| Formula | Symmetry | Case | Method | Static dielectric constant |
|---|---|---|---|---|
| RbAsCl3F | P1, no. 1 | -4.5% biaxial (001) strain at constant perpendicular cell length | PBEsol | 7.7 |